| formula | symmetry | system | theory | result |
|---|---|---|---|---|
| HfO2 | P42/nmc | +2.4% biaxial strain in the (100) plane, other dimensions held | PET-MAD-S 1.6+D3(BJ) (machine-learned potential) | energy relative to the unstrained cell 16.48 meV/atom; mean in-plane stress, positive in tension 9.136 GPa |
| ZnSe | R3m, rhombohedral | under biaxial strain of +2% in the (0001) plane | PET-OMat-S (machine-learned potential) | energy relative to the unstrained cell 6.700 meV/atom; mean in-plane stress, positive in tension 2.213 GPa |
| B4PAsSb2 | Amm2, orthorhombic | under biaxial strain of +1.5% in the (010) plane | GGA-PBEsol | energy relative to the unstrained cell 6.438 meV/atom; mean in-plane stress, positive in tension 4.506 GPa |
| V2HfBaO8 | P-3m1, trigonal | under biaxial strain of +2% in the (10-10) plane | r²SCAN | energy relative to the unstrained cell 4.149 meV/atom; mean in-plane stress, positive in tension 1.933 GPa |
| AlGa4As3Sb2 | R3m, rhombohedral | under biaxial strain of +2.4% in the (10-10) plane | r²SCAN | energy relative to the unstrained cell 11.35 meV/atom; mean in-plane stress, positive in tension 2.921 GPa |
| NbLaO4 | I4_1/a, tetragonal | under biaxial strain of -0.8% in the (001) plane | GGA-PBEsol | energy relative to the unstrained cell 1.418 meV/atom; mean in-plane stress, positive in tension -2.058 GPa |
| rock salt SnSe | - | uniaxial strain ∥ [111]: -3% | Hartree-Fock+SOC | energy relative to the unstrained cell 13.56 meV/atom; uniaxial stress, positive in tension -2.875 GPa |
| CoLuH6 | R-3m, rhombohedral | under biaxial strain of +0.75% in the (0001) plane | GGA-PBEsol | energy relative to the unstrained cell 0.520 meV/atom; mean in-plane stress, positive in tension 1.636 GPa |
| MgAgCsTe2 | I-4m2, tetragonal | uniaxial strain ∥ [100]: +3% | r²SCAN | energy relative to the unstrained cell 4.024 meV/atom; uniaxial stress, positive in tension 1.256 GPa |
| AlGe2Sb | I-42d | +1.6% biaxial strain in the (001) plane | DFT-LDA | energy relative to the unstrained cell 3.998 meV/atom; mean in-plane stress, positive in tension 1.539 GPa |
| LN-type SnZnO3 | - | uniaxial strain ∥ [1-100]: +3% | rigid-ion Morse (force field) | energy relative to the unstrained cell 7.338 meV/atom; uniaxial stress, positive in tension 7.021 GPa |
| InCu2Mg3 | P4/mmm, tetragonal | under biaxial strain of -0.75% in the (001) plane | PET-MAD-S 1.6 (machine-learned potential) | energy relative to the unstrained cell 0.388 meV/atom; mean in-plane stress, positive in tension -0.478 GPa |